{"compound": "Zr6CoSn2", "space_group": "P-62m", "system": "neutral Zr vacancy (14-fold site), 27-atom cell, from the pure elements", "method": "HSE06", "remark": "doubtful: it includes the strain energy of another functional's geometry", "ΔE_f [eV]": 3.43}
{"compound": "rhombohedral AgAl₇", "space_group": "R3̄m", "system": "neutral interstitial H (Hᵢ), in the silver-rich limit, using a cell of 32 atoms", "method": "LDA", "remark": "doubtful: it includes the strain energy of another functional's geometry", "ΔE_f [eV]": 0.41}
{"compound": "tetragonal CCr₂La₂Si₂", "space_group": "I4/mmm", "system": "neutral La vacancy defect (VLa), 35-atom supercell, elemental reference states", "method": "vdW-DF2", "remark": "doubtful: it includes the strain energy of another functional's geometry", "ΔE_f [eV]": 1.68}
{"compound": "trigonal Cr₃HfN₆Ti₂", "space_group": "P3m1", "system": "neutral Cr vacancy defect (VCr) (site 1 of 3), 48-atom supercell, elemental reference states", "method": "PBEsol", "ΔE_f [eV]": 0.90}
{"compound": "hexagonal Hf₄N₂SZn", "space_group": "P6̄m2", "system": "neutral interstitial N (Nᵢ), 32-atom supercell, elemental reference states", "method": "PET-OMAD-S (machine-learned potential)", "ΔE_f [eV]": -0.98}
{"compound": "VRuCoSi3", "space_group": "R3m", "system": "neutral Ru vacancy, 24-atom cell, from the pure elements", "method": "PBEsol", "ΔE_f [eV]": 1.20}
{"compound": "monoclinic Ba₂Cu₂HfS₅", "space_group": "C2/m", "system": "neutral S vacancy defect (VS) (next to 1 Cu), 30-atom supercell, elemental reference states", "method": "HSE06", "remark": "doubtful: it includes the strain energy of another functional's geometry", "ΔE_f [eV]": 3.79}
{"compound": "tetragonal Ba₂Ga₇Sn", "space_group": "P4̄m2", "system": "neutral interstitial Ga (Gaᵢ), 30-atom supercell, elemental reference states", "method": "r2SCAN+SOC", "remark": "doubtful: it includes the strain energy of another functional's geometry", "ΔE_f [eV]": 1.97}